Computed values

Q: What does vdW-DF3-opt1 give for Pd3Cu3Ga2 (Pmmm)?
A: The density of states within about 0.4 eV of the Fermi level is 0.307 states/eV per atom.